crystal	functional	remark	lg(k_fwd/s⁻¹) at 200 °C	lg(k_fwd/s⁻¹) at 300 °C	lg(k_fwd/s⁻¹) at 400 °C	300 °C reverse rate constant per site at unit coverages, log10(k/s⁻¹)
the reaction CH2CHCHC* → CHCHCHC* + H* on Ru(10-11)	harmonic transition-state theory on optB88-vdW//rev-vdW-DF2	the same calculation in rev-vdW-DF2 missed its lab check on barriers	9.7	10.3	10.8	6.2